Calculated properties

1. the reaction CF* → C* + F* on Rh(211): RPBE//rev-vdW-DF2 reaction barrier measured from the adsorbed reactant 0.92 eV
2. water-induced Si–N bond scission in aqueous Si(CH3)(NH2)2-NHSiH3 (a molecular model of SiCN), neat H₂O, associative path, 3 added explicit H₂O: PBE0-D3(BJ)/SMD//B3LYP-D4 (remark: this method missed its lab check) complexation free energy at 25 °C (reactant complex minus separated reactants) 4.1 kJ/mol, free energy of the Si–O bond-forming transition state TS1 relative to the isolated reactants at 25 °C 71.5 kJ/mol, G(first intermediate, adduct) − G(separated reactants) at 25 °C -3.9 kJ/mol, relative Gibbs energy of TS2 (hydrogen transfer, 25 °C, separated reactants as zero) 33.6 kJ/mol, ΔG of the second intermediate vs. separated reactants (adduct, 25 °C) 28.2 kJ/mol, relative free energy ΔG of the adduct INT3 at 25 °C with the separated reactants as reference 14.4 kJ/mol
3. 4H-SiC in P63mc, interstitial B, net spin 1 μB at charge 0 and 0 μB at charge -1: r²SCAN (remark: one charge is never the lowest (negative U); such values missed their lab check) photoluminescence linewidth at 0 K for recombination of a valence-band hole with the defect in charge state -1 0.38 eV
4. interstitial B inside the layer in free-standing monolayer 2H-WSe2: HSE06 (remark: the same atoms are lower as another defect; such sites, shapes and spins missed their lab check) total spin magnetisation (q = -1) 0.0 μB, shortest B–W interatomic distance at charge -1 2.15 angstrom, Bader partial charge on the B atom, cell charge -1 -0.01 e
5. Bi4La3Pt3 in I-43d, cubic, r2SCAN-relaxed structure: HSE06 (remark: without dispersion, so weakly bound layers or chains may lie too far apart) areal ballistic conductance for transport normal to the (001) plane 0.194 ×10¹⁵ S/m², areal ballistic conductance for transport normal to the (110) plane 0.183 ×10¹⁵ S/m², areal ballistic conductance for transport normal to the (111) plane 0.185 ×10¹⁵ S/m²
6. nitrogen-on-oxygen substitutional defect in amorphous indium-gallium-zinc oxide (In:Ga:Zn molar ratio of 3:1:1), O site, pre-defect bonds to In of 2.03/2.06/2.09 Å, EF = EC, vs. ½N2 and ½O2: HSE06 (relaxed in HSE06) (remark: a learned potential made the glass; not checked against measurements, and a related check on crystals missed; one site in one model) ΔEf (charge +1) 4.90 eV, ΔEf (charge 0) 4.75 eV, ΔEf (charge -1) 4.45 eV
7. MoSi2 in I4/mmm, free-standing 0.23 nm thick (110) film, 1 atomic layer, 300 K, current along [1-10]: RPBE on rescaled r²SCAN geometries (remark: not checked against measurements) Sharvin conductance per width GSh/W at a Fermi-level offset of -0.2 eV 4.43 G₀/nm, Sharvin conductance per width GSh/W at a Fermi-level offset of -0.1 eV 4.83 G₀/nm, Sharvin conductance per width GSh/W at a Fermi-level offset of +0.1 eV 5.31 G₀/nm, Sharvin conductance per width GSh/W at a Fermi-level offset of +0.2 eV 5.11 G₀/nm
8. the aqueous cleavage of the Si-O bond of Si(OH)2-O in the ring Si(OH)2O(Si(OH)2O)2 (a cluster model of strained SiO2) by HF2⁻, 3 further explicit waters, etchant at 1 mol/L, associative path: LC-ωPBE-D3(BJ)/SMD//B3LYP-D4 (remark: this method missed its lab check) effective activation Gibbs energy at 25 °C (maximum rise above the lowest preceding minimum, reactants included) 49.2 kJ/mol, log10 of the pseudo-first-order Eyring rate constant per bond in s⁻¹ at 25 °C and 1 mol/L etchant 4.2
9. indium adatom on free-standing single-layer 1T-SnS2: HSE06 q at EF = E_VBM + Eg/2 1 e, maximum stable defect charge q_max 1 e, lowest stable charge state 0.00 e
10. Ir(111) slab, initially bare, with H surface coverage of 5.2 atoms per square nanometre, 0.76 nm² slab cell: r²SCAN+rVV10 mean net atomic charge (Bader) of added H with 1 Ir neighbors -0.06 e, mean H-Ir bond length for added hydrogen bonded to 1 Ir 1.584 angstrom
11. Bi-substituted 3C-SiC (F-43m) at a doping level of 1.8×10²¹ atoms/cm³ (3.7% of Si lattice positions), non-SOC calculation, ordered array of neutral impurities, host at its undoped r2SCAN lattice constants: HSE06 on r²SCAN geometries (remark: not checked against measurements) impurity potential seen by electrons 0.89 eV from EC at a crystal momentum transfer of 0.96 Å⁻¹ (rms matrix element × V_cell) 2 eV Å³
12. gas-phase dissociative ionization e⁻ + TaMe2 → TaMe⁺ + CH3 + 2 e⁻: B2GP-PLYP-D3(BJ)//ωB97X-D3(BJ) (remark: not checked against measurements; spin-contaminated) thermochemical threshold Eth(0 K) 9.90 eV
13. free-standing (111) slab of polar orthorhombic (Pca21) ZrO2 with 5 cation layers, P ∥ c, 4 H2O(ads) per face, 46 Å² cell: PBEsol on r²SCAN+rVV10 geometries (remark: not checked against measurements; some molecules are loosely bound and turn easily; sensitive to the arrangement of H) vacuum level step across the film (positive-polarization side minus negative-polarization side) -2.89 eV
14. GeAsSe in Pnna, interstitial Ru: r²SCAN+rVV10 (remark: the spin is unsure; a lower state may be missing) on-site magnetic moment of Ru in the -1 charge state, integrated over the PAW sphere 0.28 μB, on-site magnetic moment of Ru in the -3 charge state, integrated over the PAW sphere 0.17 μB
15. GaP in F-43m, cubic, Ge_P at the ISF on the (111) plane, charge q = -1, vs. the same site in the bulk on the polar fault's lower-energy side: PBEsol on rescaled r²SCAN geometries (VASP) (remark: not checked against measurements; uncertain by about 0.005 eV from the potential step across the fault) relative defect energy ΔE at a hexagonal (h) site 0.4 Å from the fault mid-plane towards the anion-polar face 0.002 eV, E_seg (hexagonal stacking, 2.8 Å from the fault midplane toward the cation face) -0.004 eV
16. the aqueous cleavage of the Si-O bond of Si(C3H7)(OH)2-OSiH3 (a cluster model of a low-k film or a silane's monolayer) by HF, 3 further explicit waters, etchant at 1 mol/L, associative path: ωB97M-V/SMD//B3LYP-D4 (remark: this method missed its lab check) effective activation Gibbs energy at 25 °C (maximum rise above the lowest preceding minimum, reactants included) 64.6 kJ/mol, log10 of the pseudo-first-order Eyring rate constant per bond in s⁻¹ at 25 °C and 1 mol/L etchant 1.5, log10 k_Eyring (second order, per bond, k in L mol⁻¹ s⁻¹, dilute limit, 25 °C) 1.5
17. non-crystalline Si2N2O, reaction Si-O + NH3 → Si-NH2 + H-O of one molecule with one Si-O bond, at one 1.67 Å bond picked for a low product, with the attacked Si bonded to 2 O and 2 N, and the leaving O to 2 Si at an angle of 89° to the bond, at the transition state: r²SCAN+rVV10 (remark: a learned potential made the glass; a higher saddle may lie on the way) net atomic charge on the attacked Si (Bader) 3.16 e, QTAIM charge of the leaving O atom -1.58 e, Bader charge of the nitrogen from the molecule -1.57 e, transferred-H Bader charge 0.62 e
18. amorphous InGaZnO4 with 3.4 oxygen atoms per nm² of its clean surface exchanged for chlorine at 2 Cl per O, reaction O(surface) + Cl2(g) → 2 Cl(surface) + 1/2 O2(g), 1.16 nm² slab cell: rev-vdW-DF2//r²SCAN+rVV10 (remark: not checked against measurements; a rebuilt layer, which a real surface needn't reach; one patch of a glass that a learned potential made) mean ΔE_rxn from zero up to this coverage -1.58 eV
19. the gas-phase reaction CH4 → CH3 + H: a collision-limit estimate on ωB97M-V//PBE0-D3(BJ) with Lindemann falloff (remark: not checked against measurements) log₁₀ kub (s⁻¹), upper bound at T = 300 °C and p(N2) = 100 Pa -26.8
20. dissociative electron ionisation of isolated SiO(OH) (products: SiO, OH⁺, 2 e⁻): B2GP-PLYP-D3(BJ)//ωB97X-D3(BJ) (remark: not checked against measurements) thermochemical threshold Eth(0 K) 15.53 eV
21. an adlayer of NH on Si-terminated TaSi2(10-12), 1.53 nm² cell: optB88-vdW//rev-vdW-DF2 (remark: not checked against measurements; the surface itself rearranges; at best metastable in rev-vdW-DF2) E_form per adsorbate (mean, 16.4 nm⁻², reference states NH3(g), H2(g)) -0.58 eV
22. Cu (111), bare, reaction RuO4 → RuO3* + O* at a full inhibitor layer of pyrrole (bound by pyrrole → C4H4N* + ½ H2; 4.0 per nm²), in-plane cell area 1.48 nm², pressure of the gas 10 Pa: transition-state theory on optB88-vdW//r²SCAN+rVV10 (remark: not checked against measurements; its electronic state is in doubt; the inhibitors move aside, over an unknown barrier; the product can fall back, so it assumes a further step that takes 1 s; with estimated vibrations) log10(net TOF / s⁻¹) at 150 °C, without competing reactions -7.7, log10(net TOF / s⁻¹) at 250 °C, without competing reactions -6.1, log10(net TOF / s⁻¹) at 350 °C, without competing reactions -5.0
23. the gas-phase dissociation Cr(PF3) → Cr + PF3: B2GP-PLYP-D3(BJ)//ωB97X-D3(BJ) (remark: not checked against measurements) BDE at 0 K 0.08 eV
24. Tb-doped m-Hf0.5Zr0.5O2 (P21/c), 12.5 cat% Tb, with 3.12% compensating O vacancies, stress-free, Hf14Zr14Tb4O62 SQS supercell, one configuration: r²SCAN+rVV10 mean Born charge of terbium 3.97 e, mean Born charge of hafnium 5.12 e, mean Born charge of zirconium 5.19 e, mean Born charge of oxygen -2.58 e
25. bare (110)-oriented tungsten surface, C atom (bonded to H and 2 C, and to 2 W of the surface) of intact adsorbed hexafluoroacetylacetone (enol), adsorbed at an areal density of 0.88/nm²: r²SCAN on r²SCAN+rVV10 geometries ground-state Bader charge of C -0.28 e, Bader charge on C in the core-hole state, including the charge of the hole -1.19 e, Bader electron gain ΔN of the adsorbate in response to core ionization (overestimates the transferred charge) 0.81
26. two-atom system of uncharged Li and Na in free space, collision: head-on, energy: CM frame, electronic state: lowest found: scalar-relativistic MP2 (remark: not checked against measurements) minimum internuclear distance at a collision energy of 1000 eV 0.1811 angstrom, minimum internuclear distance at a collision energy of 3000 eV 0.0927 angstrom
27. an isolated pair of neutral O and V atoms, lowest electronic state found, relative to the separate atoms: scalar-relativistic r²SCAN (remark: not checked against measurements; r2SCAN's free V atom has a configuration that isn't the lowest in CCSD(T)) E_int at R = 0.7 Å 117.7 eV, E_int at R = 0.8 Å 62.99 eV, E_int at R = 0.9 Å 33.68 eV, E_int at R = 1 Å 16.93 eV, E_int at R = 1.1 Å 6.686 eV, E_int at R = 1.2 Å 0.289 eV
28. PbTa3S6 in P63/mcm, r2SCAN structure: HSE06 + Boltzmann transport with a constant mean free path (remark: not checked against measurements) transverse Lorentz-force magnetoresistance Δρ/ρ (mean over three axes, B × MFP = 100 T nm) 1.7 %, transverse Lorentz-force magnetoresistance Δρ/ρ (mean over three axes, B × MFP = 1000 T nm) 37 %, three-axis-averaged longitudinal orbital magnetoresistance at Bλ = 100 T·nm 0.052 %, three-axis-averaged longitudinal orbital magnetoresistance at Bλ = 1000 T·nm 0.34 %
29. amorphous multicomponent oxide with In, Ga and Zn cations in a mole ratio of 1:1:2, Zn atom (bonded to 4 O; 3.91 Å from the defect) at an O vacancy holding one H (charge +1; as H on metal; the missing O was bonded to 1 In, 1 Ga and 2 Zn; nearest metals Zn at 1.6 Å, In at 2.0 Å, Ga at 2.5 Å, Zn at 3.1 Å and Zn at 3.3 Å): HSE06 on r²SCAN geometries (remark: such values missed their lab check; a learned potential made the glass; includes a lasting rearrangement of the glass) C_Q(⁶⁷Zn) -12.9 MHz
30. gas-phase reaction GeH3(NHMe) → GeH2 + MeNH2: transition-state theory on CCSD(T)//PBE0-D3(BJ) (remark: not checked against measurements) log10[k∞(200 °C)/s⁻¹] -12.2, log10[k∞(300 °C)/s⁻¹] -7.7, log10[k∞(400 °C)/s⁻¹] -4.6
31. free-standing (101) slab of polar orthorhombic (Pca21) HfO2 with 8 cation layers, polar axis along c, N-for-O substitution on the positive face and H⁺ adsorption on the negative face, 1 of each per 36 Å² cell: HSE06 on r²SCAN+rVV10 geometries (remark: this method missed its lab check; sensitive to the arrangement of H; the k-mesh can miss a band edge) depth of the bulk valence band maximum below the vacuum level of the positive polar face 7.56 eV, bulk-based ionization potential (IP) of the negative polar face 6.72 eV
32. electron-impact dissociative attachment of ReO2H gas forming Re(O)H and O⁻: ωB97M-V//ωB97X-D3(BJ) (remark: not checked against measurements; a ground state's spin is unsure) thermochemical threshold Eth(0 K) 5.15 eV